When trigonal manganese rhodium antimonide Mn2Rh3Sb(10-10) surface in P-3m1, No. 164 (t_film = 3.8 Å) is calculated with SevenNet-0 (machine-learned potential), the surface energy per unit area is 1.81 J/m^2.

When cubic manganese ruthenium iridium germanide MnRuIrGe in F-43m, No. 216 is calculated with DFT (r2SCAN), the average DOS within approximately ±0.4 eV of the Fermi level is 0.488 states/eV per atom, the near-EF spin polarization is 89.30 % and the highest spin magnetic moment among all atomic sites is 3.694 μB.

When orthorhombic Ru-Rh-Pt-Al compound RuRhPtAl3 in Amm2, No. 38 is calculated with HSEsol, the average DOS within approximately ±0.2 eV of the Fermi level is 0.152 states/eV per atom.

When tetragonal magnesium zinc cadmium selenide Mg4Zn11CdSe16 in I-4m2, No. 119 is calculated with DFT (r2SCAN), the computed largest spacing between adjacent energy levels near the Fermi level is 2.102 eV and the computed gap between the highest occupied and lowest unoccupied levels is 2.102 eV.

We ran DFT (r2SCAN) on the (001) surface of Fe3Co2Ni7 in C2 (6.0 Å film) and found that its WF is 5.09 eV.

When monoclinic Sr-Zn-Sn compound SrZnSn2(010) surface in P21/m, No. 11 (t_film = 6.8 Å) is calculated with r2SCAN+SOC (remark: doubtful: it includes the strain energy of another functional's geometry), the surface energy per unit area is 0.65 J/m^2.

We ran hybrid DFT (HSE06) on the point defect Zn_Pd (next to 3 Au, 5 Mg and 4 Pd) in triclinic Mg-Pd-Au compound Mg4Pd5Au4 in P-1, No. 2 (1 out of 10) and found that its average DOS within approximately ±0.4 eV of the Fermi level is 0.268 states/eV per atom.

We ran DFT (PBEsol) on the neutral point defect Vac_I (site 1 of 3) in a sheet of HgI2 (mercury diiodide) (24-atom supercell, Hg-rich conditions) and found that its ΔEf is 1.31 eV.

When the point defect Ga_Ge in trigonal GeSi6Sn in P3m1, No. 156 (1 out of 4) is calculated with DFT (PBEsol), the average DOS within approximately ±0.4 eV of the Fermi level is 0.104 states/eV per atom.

We ran PBEsol+DMFT on the point defect Fe_Ga in rhombohedral Mn-Ga compound MnGa4 in R-3m, No. 166 (1 out of 24) and found that its maximum dynamically screened moment of a d shell in the paramagnetic state is 2.156 μB and its max. instantaneous d moment is 2.448 μB.

When the point defect Bi_Se (site 3 of 5) in triclinic Pb2SSe5Sn4 in P1, No. 1 (1 out of 10) is calculated with AM05 (remark: doubtful: it includes the strain energy of another functional's geometry), the substitutional energy is 1.67 eV.

We ran DFT (PBEsol) on orthorhombic Mg-Zr-Sc-Sn compound MgZr5ScSn in Amm2, No. 38 and found that its average volume per atom is 21.7 Å³/atom.

When orthorhombic Fe-Pt-Ni-Pd compound Fe8Pt4NiPd in Amm2, No. 38 is calculated with DFT (PBEsol), the ΔEf is -0.02 eV per atom.

We ran DFT (PBEsol) on the point defect Zn_Bi in monoclinic strontium bismuth oxide Sr2Bi2O5 in P21/c, No. 14 (1 out of 8) and found that its substitutional energy is 1.41 eV.

We ran TM on trigonal hafnium zirconium carbide HfZr2C3 in P-3m1, No. 164 and found that its average DOS within approximately ±0.2 eV of the Fermi level is 0.146 states/eV per atom.

We ran DFT (PBEsol) on orthorhombic Nb-W-Mo compound NbW3Mo(010) surface in Fmm2, No. 42 (t_film = 9.0 Å) and found that its average DOS within approximately ±0.2 eV of the Fermi level is 0.796 states/eV per atom.

When monoclinic Mg5Ga2 (pentamagnesium digallide) in C2/c, No. 15 is calculated with HSE12s, the average DOS within approximately ±0.4 eV of the Fermi level is 0.292 states/eV per atom.

When Hf substituting for Sc (10-fold site) in Sc3Pd2 in R-3 (1 in 18) is calculated with DFT (r2SCAN), the a-axis lattice constant is 8.232 angstrom, the unit-cell edge length c is 15.34 angstrom, the average bond length at the dopant site (10 nearest neighbors) is 3.003 angstrom and the relative change in mean atomic volume is -0.062 %.

When the neutral point defect Vac_O (2-fold site) in trigonal O8P2SnSr in P-3, No. 147 (cell size N_atoms = 36) is calculated with r2SCANh, the computed largest spacing between adjacent energy levels near the Fermi level is 5.285 eV and the computed gap between the highest occupied and lowest unoccupied levels is 5.285 eV. In experiments on undoped O8P2SnSr (phase not stated), the optical gap is 3.76 eV (UV absorption edge, UV-Vis absorption).

We ran DFT (PBEsol) on the neutral point defect Vac_Te (site 1 of 4) in a sheet of SSb4SeTe4 (cell size N_atoms = 20) (remark: doubtful) and found that its electron affinity (EA) is 4.33 eV.

We ran DFT (r2SCAN) on the neutral point defect As_Al (next to 1 As and 3 Sb) in monoclinic Al4As3In4Sb5 in Cm, No. 8 (cell size N_atoms = 32) and found that its avg. 1NN radial relaxation around the defect (+ outward, − inward) is 0.114 angstrom and its largest host-atom relaxation distance is 0.205 angstrom.

We ran PET-MAD-S 1.6 (machine-learned potential) on orthorhombic Mg-Y-Pd compound MgYPd(001) surface in Pnma, No. 62 (t_film = 17.1 Å) and found that its surface energy per unit area is 1.20 J/m^2.

We ran hybrid DFT (HSE06) on Rb2NaAsF6 in Fm-3m and found that its computed largest spacing between adjacent energy levels near the Fermi level is 5.974 eV and its computed gap between the highest occupied and lowest unoccupied levels is 5.974 eV.

We ran hybrid DFT (HSE06) on a neutral Hf vacancy in a sheet of HfZrS4 (24-atom cell) and found that its ionization potential is 6.99 eV.

We ran MACE-MPA-0 (machine-learned potential) on trigonal niobium molybdenum nitride NbMoN(11-20) surface in P3m1, No. 156 (t_film = 7.7 Å) and found that its surface energy per unit area is 2.11 J/m^2.

When the neutral point defect Vac_Zn (site 2 of 4) in trigonal Mg-Ag-Zn compound Mg3AgZn8 in P3m1, No. 156 (pure-element reservoirs, 36-atom supercell) is calculated with BEEF-vdW, the ΔEf is 0.31 eV.

We ran r2SCAN+SOC on a (110) slab of tetragonal HfTa4C5 (tetratantalum hafnium pentacarbide) in I4/m, No. 87 (t_film = 10.0 Å) and found that its surface energy per unit area is 2.70 J/m^2.

When tetragonal Ca-Zr-Ir compound CaZrIr2(110) surface in P4/mmm, No. 123 (t_film = 4.5 Å) is calculated with hybrid DFT (HSE06), the computed bandgap is 0.00 eV.

When the (110) surface of Ti4AuIn3 in P4/mmm (10.4 Å film) is calculated with hybrid DFT (HSE06), the WF is 4.12 eV.

When the point defect Tl_Cd in tetragonal CdIn2O4 (cadmium indium oxide) in I41/amd, No. 141 (1 out of 4) is calculated with DD-r2SCANH (remark: doubtful), the total magnetic moment per cell is 0.500 μB and the highest spin magnetic moment among all atomic sites is 0.098 μB.

We ran DFT (r2SCAN) on tetragonal Ti-Mo-Bi compound Ti5MoBi2 in I4/mmm, No. 139 and found that its a-axis lattice constant is 4.945 angstrom and its unit-cell edge length c is 12.00 angstrom.

When orthorhombic magnesium zinc selenide MgZnSe2(100) surface in Pmn21, No. 31 (t_film = 6.1 Å) is calculated with vdW-DF-cx, the ionization potential is 5.76 eV.